Computed values

Zn5S4Te (space group I-4m2), (001)-plane biaxial strain: -4.5%, cell clamped out of plane
functional: Stillinger-Weber (force field)
E_strain: 69.20 meV/atom
mean in-plane normal stress in the tension-positive convention: -12.99 GPa

Sr2MgIrO6 (space group Fm-3m), (001)-plane biaxial strain: -3.6%, cell clamped out of plane
functional: GGA-PBE
remark: not the ground state; doubtful
E_strain: 35.04 meV/atom

Ga2Al3BAs6 (space group P3m1), +1.5% shear, axes [11-20] and [1-100]
functional: MACE-MPA-0 (machine-learned potential)
E_strain: 0.482 meV/atom
shear stress: 0.463 GPa

zincblende SiGe, -1.2% (110) biaxial strain
functional: PBE+rVV10L
E_strain: 3.593 meV/atom
mean in-plane normal stress in the tension-positive convention: -2.188 GPa

SrCaZrTiO6 (space group P4/n), +1.2% [110] uniaxial strain
functional: rigid-ion Morse (force field)
E_strain: 1.206 meV/atom
σ (uniaxial, tension positive): 2.510 GPa

Co2PtNiSi4 (space group Pm), -1% (001) biaxial strain
functional: PET-OMat-S (machine-learned potential)
E_strain: 2.322 meV/atom
mean in-plane normal stress in the tension-positive convention: -2.979 GPa

In3AsSb2 (space group Imm2), +0.75% (001) biaxial strain
functional: r2SCAN+D3(BJ)-ATM
E_strain: 0.740 meV/atom
mean in-plane normal stress in the tension-positive convention: 0.481 GPa

MgCr2O4 (space group Cmc21), +0.5% [001] uniaxial strain
functional: rigid-ion Morse (force field)
E_strain: 0.233 meV/atom
σ (uniaxial, tension positive): 1.562 GPa

wolframite-type ScNbO4 (space group P2/c), (001)-plane biaxial strain: +2%, cell clamped out of plane
functional: rSCAN
E_strain: 10.89 meV/atom
mean in-plane normal stress in the tension-positive convention: 7.631 GPa

YNbN2S (space group P-6m2), +1% [0001] uniaxial strain
functional: GGA-PBEsol
E_strain: 0.748 meV/atom
σ (uniaxial, tension positive): 1.763 GPa

InGaPSb (space group R3m), -1.5% biaxial strain in the (0001) plane, other dimensions held
functional: r2SCAN+D3(BJ)-ATM
E_strain: 5.646 meV/atom
mean in-plane normal stress in the tension-positive convention: -2.291 GPa

NaLiS2 (space group P63/mmc), +1.5% (0001) biaxial strain
functional: RPBE
E_strain: 1.677 meV/atom
mean in-plane normal stress in the tension-positive convention: 0.962 GPa

SnSb7 (space group R3m), +0.5% [11-20] uniaxial strain
functional: SevenNet-0 (machine-learned potential)
E_strain: 0.097 meV/atom
σ (uniaxial, tension positive): 0.195 GPa

CuAu-I ordered InGaAs2 (space group P-4m2), +1.5% (001) biaxial strain
functional: GGA-PBEsol
E_strain: 2.982 meV/atom
mean in-plane normal stress in the tension-positive convention: 1.258 GPa

WMoSe4, sheet, +2% biaxial strain in its plane
functional: Stillinger-Weber (force field)
E_strain: 11.18 meV/atom
mean in-plane 2D stress (positive = tensile): 2.700 N/m

ZrOS (space group P213), +0.75% uniaxial strain along [111]
functional: GGA-PBE
E_strain: 0.384 meV/atom
σ (uniaxial, tension positive): 1.035 GPa

HfTa3C4 (space group C2/m), (100)-plane biaxial strain: +2%, cell clamped out of plane
functional: PET-OMat-S (machine-learned potential)
E_strain: 18.88 meV/atom
mean in-plane normal stress in the tension-positive convention: 12.58 GPa

MnFe4Co3 (space group Cmm2), +1.5% (001) biaxial strain
functional: MACE-MPA-0 (machine-learned potential)
E_strain: 5.059 meV/atom
mean in-plane normal stress in the tension-positive convention: 4.539 GPa

rhombohedral BaTiO3 (space group R3m), +1.5% uniaxial strain along [0001]
functional: rigid-ion Morse (force field)
remark: doubtful
E_strain: 2.704 meV/atom
σ (uniaxial, tension positive): 4.508 GPa

Mg2SO (space group P4/mmm), +0.5% biaxial strain in the (001) plane
functional: GGA-PBEsol
E_strain: 0.401 meV/atom
mean in-plane normal stress in the tension-positive convention: 1.055 GPa

1T-SnS2, +0.5% (0001) biaxial strain
functional: vdW-DF-cx
E_strain: 0.494 meV/atom
mean in-plane normal stress in the tension-positive convention: 0.682 GPa

h-TiAl2, (001)-plane biaxial strain: -3.6%, cell clamped out of plane
functional: PET-OMAD-S (machine-learned potential)
E_strain: 32.91 meV/atom
mean in-plane normal stress in the tension-positive convention: -10.39 GPa

Hf2TiVN4 (space group P2/m), -0.8% (001) biaxial strain
functional: MACE-MPA-0 (machine-learned potential)
E_strain: 1.641 meV/atom
mean in-plane normal stress in the tension-positive convention: -3.155 GPa

Na2BiSbO6 (space group R3), -1% (0001) biaxial strain
functional: GGA-PBE
E_strain: 2.307 meV/atom
mean in-plane normal stress in the tension-positive convention: -2.364 GPa

Mg3Al2N4 (space group C2/c), -1.5% [001] uniaxial strain
functional: GGA-PBE
E_strain: 1.227 meV/atom
σ (uniaxial, tension positive): -2.079 GPa

Pb3SnTe4 (space group P4/mmm), -1.2% biaxial strain in the (001) plane
functional: PET-OMAD-S (machine-learned potential)
E_strain: 3.843 meV/atom
mean in-plane normal stress in the tension-positive convention: -1.612 GPa

Hf2TiGeO8 (space group P2), -1.5% [001] uniaxial strain
functional: PET-MAD-S 1.6 (machine-learned potential)
E_strain: 0.837 meV/atom
σ (uniaxial, tension positive): -1.466 GPa

Y3TiO6 (space group P-62m), (0001)-plane biaxial strain: +2%, cell clamped out of plane
functional: MACE-MPA-0 (machine-learned potential)
E_strain: 7.553 meV/atom
mean in-plane normal stress in the tension-positive convention: 3.359 GPa

SnSi2Ge3 (space group Imm2), -3% uniaxial strain along [010], other dimensions held
functional: SevenNet-l3i5 (machine-learned potential)
E_strain: 7.695 meV/atom
σ (uniaxial, tension positive): -3.500 GPa

MgZn2O3 (space group Cmc21), -0.8% [010] uniaxial strain
functional: GGA-PBE
E_strain: 0.331 meV/atom
σ (uniaxial, tension positive): -0.956 GPa

ScGa2AlO6 (space group R3), -0.75% (0001) biaxial strain
functional: MACE-MPA-0 (machine-learned potential)
E_strain: 1.531 meV/atom
mean in-plane normal stress in the tension-positive convention: -3.267 GPa

M-type LuTaO4, -1% (010) biaxial strain
functional: CHGNet 0.3.0 (machine-learned potential)
E_strain: 2.441 meV/atom
mean in-plane normal stress in the tension-positive convention: -3.347 GPa